- (111)-oriented polar orthorhombic ZrO2 (space group Pca2_1) between short-circuited (0001)-oriented ruthenium electrodes, 6 cation planes thick, hcp Ru strained to fit the film, abrupt single-domain model, polarization counted from cubic fluorite, with 1/2 O added and 1/2 H added for each outermost cation at its top interface, polarized away from the top interface: LDA on r²SCAN+rVV10 geometries (remark: not checked against measurements; includes any change in the interface's reconstruction) hydroxylation energy of the stoichiometric interface relative to O2 and H2 at 0 K, uncorrected -3.16 eV per OH added